Simulation summary

Calculations on the reaction PS⁻(g) → P(g) + S⁻(g) with ωB97M-V//ωB97X-D3(BJ) (remark: not checked against measurements) yield a fragmentation energy at 0 K of 3.96 eV.
Calculations on the gas-phase reaction WBr4 + H2 → WHBr3 + HBr with CCSD(T)//PBE0-D3(BJ) (remark: not checked against measurements) yield a reaction enthalpy ΔHr at T = 298 K of 106.8 kJ/mol.